Calculated properties

cesium tin selenide (CsSnSe3) [#2] (T/K = 300) was studied in r2SCAN+rVV10, where its lattice thermal conductivity along the a axis within a single 100 nm grain equals 0.92 W/m-K, its single-grain lattice thermal conductivity κl (b axis, 100 nm grain) equals 0.36 W/m-K and its grain-interior phonon thermal conductivity parallel to c at 100 nm grain size equals 0.58 W/m-K.
K2Hf3OF12 [#166] (T/K = 300) was studied in r2SCAN, where its lattice thermal conductivity along the a axis within a single 100 nm grain equals 1.7 W/m-K, its single-grain lattice thermal conductivity κl (b axis, 100 nm grain) equals 1.7 W/m-K and its grain-interior phonon thermal conductivity parallel to c at 100 nm grain size equals 0.67 W/m-K.
sphene (CaTiSiO5) [#15] (T/K = 300) was studied in r2SCAN, where its lattice thermal conductivity along the a axis within a single 100 nm grain equals 3.0 W/m-K, its single-grain lattice thermal conductivity κl (b axis, 100 nm grain) equals 2.5 W/m-K and its grain-interior phonon thermal conductivity parallel to c at 100 nm grain size equals 3.2 W/m-K.
Within r2SCAN, ordered Rb2Mg0.5Cd0.5Pb [#12] (T/K = 300) is found to have a lattice thermal conductivity along the a axis within a single 100 nm grain of 0.37 W/m-K, a single-grain lattice thermal conductivity κl (b axis, 100 nm grain) of 0.38 W/m-K and a grain-interior phonon thermal conductivity parallel to c at 100 nm grain size of 0.50 W/m-K.
Within r2SCAN+rVV10, Mn2PS6 [#162] (T/K = 300) is found to have a lattice thermal conductivity along the a axis within a single 100 nm grain of 27 W/m-K, a single-grain lattice thermal conductivity κl (b axis, 100 nm grain) of 27 W/m-K and a grain-interior phonon thermal conductivity parallel to c at 100 nm grain size of 1.2 W/m-K.
lanthanum titanium sulfide (La2TiS5) [#62] (T/K = 600) was studied in r2SCAN, where its lattice thermal conductivity along the a axis within a single 100 nm grain equals 0.83 W/m-K, its single-grain lattice thermal conductivity κl (b axis, 100 nm grain) equals 1.4 W/m-K and its grain-interior phonon thermal conductivity parallel to c at 100 nm grain size equals 0.91 W/m-K.
AgZnPS4 [#82] (T/K = 300) was studied in r2SCAN, where its lattice thermal conductivity along the a axis within a single 100 nm grain equals 1.0 W/m-K, its single-grain lattice thermal conductivity κl (b axis, 100 nm grain) equals 1.0 W/m-K and its grain-interior phonon thermal conductivity parallel to c at 100 nm grain size equals 1.1 W/m-K.
brown phase BaNd2CuO5 (T/K = 300) was studied in r2SCAN, where its lattice thermal conductivity along the a axis within a single 100 nm grain equals 2.9 W/m-K, its single-grain lattice thermal conductivity κl (b axis, 100 nm grain) equals 2.9 W/m-K and its grain-interior phonon thermal conductivity parallel to c at 100 nm grain size equals 3.0 W/m-K.
SrThP2S8 [P42/mbc] (at 300 K) was studied in r2SCAN+rVV10, where its lattice thermal conductivity along the a axis within a single 100 nm grain equals 0.85 W/m-K, its single-grain lattice thermal conductivity κl (b axis, 100 nm grain) equals 0.85 W/m-K and its grain-interior phonon thermal conductivity parallel to c at 100 nm grain size equals 1.4 W/m-K.
InSiS3 [P-31m] (at 600 K) was studied in r2SCAN+rVV10, where its lattice thermal conductivity along the a axis within a single 100 nm grain equals 2.3 W/m-K, its single-grain lattice thermal conductivity κl (b axis, 100 nm grain) equals 2.3 W/m-K and its grain-interior phonon thermal conductivity parallel to c at 100 nm grain size equals 0.66 W/m-K.
Within r2SCAN+U, cobalt iron oxide (Co2FeO4) [#74] (T/K = 600) is found to have a lattice thermal conductivity along the a axis within a single 100 nm grain of 8.2 W/m-K, a single-grain lattice thermal conductivity κl (b axis, 100 nm grain) of 7.7 W/m-K and a grain-interior phonon thermal conductivity parallel to c at 100 nm grain size of 6.9 W/m-K.
8H-Ba2CrTaO6 (T/K = 600) was studied in r2SCAN+U, where its lattice thermal conductivity along the a axis within a single 100 nm grain equals 2.5 W/m-K, its single-grain lattice thermal conductivity κl (b axis, 100 nm grain) equals 2.5 W/m-K and its grain-interior phonon thermal conductivity parallel to c at 100 nm grain size equals 2.3 W/m-K.
cobalt vanadium oxide (CoVO3) [#2] (T/K = 300) was studied in r2SCAN+U, where its lattice thermal conductivity along the a axis within a single 100 nm grain equals 6.9 W/m-K, its single-grain lattice thermal conductivity κl (b axis, 100 nm grain) equals 6.6 W/m-K and its grain-interior phonon thermal conductivity parallel to c at 100 nm grain size equals 5.9 W/m-K.
Within r2SCAN, BeP2N4 [R-3] (at 600 K) is found to have a lattice thermal conductivity along the a axis within a single 100 nm grain of 13 W/m-K, a single-grain lattice thermal conductivity κl (b axis, 100 nm grain) of 13 W/m-K and a grain-interior phonon thermal conductivity parallel to c at 100 nm grain size of 23 W/m-K.
LaGaSe2 [Pm] (at 300 K) was studied in r2SCAN+rVV10, where its lattice thermal conductivity along the a axis within a single 100 nm grain equals 2.5 W/m-K, its single-grain lattice thermal conductivity κl (b axis, 100 nm grain) equals 2.5 W/m-K and its grain-interior phonon thermal conductivity parallel to c at 100 nm grain size equals 2.7 W/m-K.
Within r2SCAN+U+rVV10, cesium manganese chloride (Cs4Mn3Cl10) [#139] (T/K = 300) is found to have a lattice thermal conductivity along the a axis within a single 100 nm grain of 1.1 W/m-K, a single-grain lattice thermal conductivity κl (b axis, 100 nm grain) of 1.1 W/m-K and a grain-interior phonon thermal conductivity parallel to c at 100 nm grain size of 0.42 W/m-K.
Within r2SCAN+rVV10, gallium sulfide (GaS) [#12] (T/K = 600) is found to have a lattice thermal conductivity along the a axis within a single 100 nm grain of 1.3 W/m-K, a single-grain lattice thermal conductivity κl (b axis, 100 nm grain) of 7.8 W/m-K and a grain-interior phonon thermal conductivity parallel to c at 100 nm grain size of 1.8 W/m-K.
Within r2SCAN+rVV10, TlBiPo2 [R-3m] (at 300 K) is found to have a lattice thermal conductivity along the a axis within a single 100 nm grain of 1.1 W/m-K, a single-grain lattice thermal conductivity κl (b axis, 100 nm grain) of 1.1 W/m-K and a grain-interior phonon thermal conductivity parallel to c at 100 nm grain size of 1.0 W/m-K.
zinc platinum oxide (ZnPt3O6) [#65] (T/K = 600) was studied in r2SCAN, where its lattice thermal conductivity along the a axis within a single 100 nm grain equals 5.5 W/m-K, its single-grain lattice thermal conductivity κl (b axis, 100 nm grain) equals 5.0 W/m-K and its grain-interior phonon thermal conductivity parallel to c at 100 nm grain size equals 7.8 W/m-K.
Within r2SCAN, NbO2 [C2] (at 300 K) (remark: metallic, and in good metals electrons carry most of the heat; the lattice part leaves out scattering by electrons, so may be too high) is found to have a lattice thermal conductivity along the a axis within a single 100 nm grain of 4.0 W/m-K, a single-grain lattice thermal conductivity κl (b axis, 100 nm grain) of 4.5 W/m-K and a grain-interior phonon thermal conductivity parallel to c at 100 nm grain size of 3.4 W/m-K.
Within r2SCAN, WSb2O6 [P21] (at 600 K) is found to have a lattice thermal conductivity along the a axis within a single 100 nm grain of 1.6 W/m-K, a single-grain lattice thermal conductivity κl (b axis, 100 nm grain) of 1.2 W/m-K and a grain-interior phonon thermal conductivity parallel to c at 100 nm grain size of 1.4 W/m-K.
Within r2SCAN+rVV10, Sr2MgBi2 [Cmc21] (at 300 K) is found to have a lattice thermal conductivity along the a axis within a single 100 nm grain of 1.4 W/m-K, a single-grain lattice thermal conductivity κl (b axis, 100 nm grain) of 0.78 W/m-K and a grain-interior phonon thermal conductivity parallel to c at 100 nm grain size of 1.1 W/m-K.
Within r2SCAN+rVV10, Sr2MgSb2 [Cmc21] (at 600 K) is found to have a lattice thermal conductivity along the a axis within a single 100 nm grain of 1.1 W/m-K, a single-grain lattice thermal conductivity κl (b axis, 100 nm grain) of 0.66 W/m-K and a grain-interior phonon thermal conductivity parallel to c at 100 nm grain size of 0.86 W/m-K.
Within r2SCAN, Cu4MnSi2S7 [#5] (T/K = 600) is found to have a lattice thermal conductivity along the a axis within a single 100 nm grain of 1.4 W/m-K, a single-grain lattice thermal conductivity κl (b axis, 100 nm grain) of 1.2 W/m-K and a grain-interior phonon thermal conductivity parallel to c at 100 nm grain size of 1.3 W/m-K.
Within r2SCAN, Ag2CdSiTeS3 [#8] (T/K = 300) is found to have a lattice thermal conductivity along the a axis within a single 100 nm grain of 0.52 W/m-K, a single-grain lattice thermal conductivity κl (b axis, 100 nm grain) of 0.48 W/m-K and a grain-interior phonon thermal conductivity parallel to c at 100 nm grain size of 0.45 W/m-K.
lanthanum iron oxide (La3FeO6) [#36] (T/K = 600) was studied in r2SCAN+U, where its lattice thermal conductivity along the a axis within a single 100 nm grain equals 1.4 W/m-K, its single-grain lattice thermal conductivity κl (b axis, 100 nm grain) equals 1.3 W/m-K and its grain-interior phonon thermal conductivity parallel to c at 100 nm grain size equals 1.8 W/m-K.
hexagonal Cs2NaFeF6 [R-3m] (at 300 K) was studied in r2SCAN+U, where its lattice thermal conductivity along the a axis within a single 100 nm grain equals 0.95 W/m-K, its single-grain lattice thermal conductivity κl (b axis, 100 nm grain) equals 0.95 W/m-K and its grain-interior phonon thermal conductivity parallel to c at 100 nm grain size equals 0.83 W/m-K.
Within r2SCAN, delta-Y2S3 (T/K = 300) is found to have a lattice thermal conductivity along the a axis within a single 100 nm grain of 1.7 W/m-K, a single-grain lattice thermal conductivity κl (b axis, 100 nm grain) of 3.0 W/m-K and a grain-interior phonon thermal conductivity parallel to c at 100 nm grain size of 1.4 W/m-K.
Cu3(AsO4)2 [#2] (T/K = 300) was studied in r2SCAN, where its lattice thermal conductivity along the a axis within a single 100 nm grain equals 5.5 W/m-K, its single-grain lattice thermal conductivity κl (b axis, 100 nm grain) equals 2.9 W/m-K and its grain-interior phonon thermal conductivity parallel to c at 100 nm grain size equals 5.0 W/m-K.
Within r2SCAN, Cu2Cr3GeS8 [#166] (T/K = 300) (remark: metallic, and in good metals electrons carry most of the heat; the lattice part leaves out scattering by electrons, so may be too high) is found to have a lattice thermal conductivity along the a axis within a single 100 nm grain of 5.1 W/m-K, a single-grain lattice thermal conductivity κl (b axis, 100 nm grain) of 5.1 W/m-K and a grain-interior phonon thermal conductivity parallel to c at 100 nm grain size of 5.0 W/m-K.
cobalt scandium titanium oxide (CoSc2TiO6) [#146] (T/K = 600) was studied in r2SCAN+U, where its lattice thermal conductivity along the a axis within a single 100 nm grain equals 3.4 W/m-K, its single-grain lattice thermal conductivity κl (b axis, 100 nm grain) equals 3.4 W/m-K and its grain-interior phonon thermal conductivity parallel to c at 100 nm grain size equals 3.2 W/m-K.
NiCO3 [R-3c] (at 600 K) was studied in r2SCAN+U, where its lattice thermal conductivity along the a axis within a single 100 nm grain equals 5.8 W/m-K, its single-grain lattice thermal conductivity κl (b axis, 100 nm grain) equals 5.8 W/m-K and its grain-interior phonon thermal conductivity parallel to c at 100 nm grain size equals 5.3 W/m-K.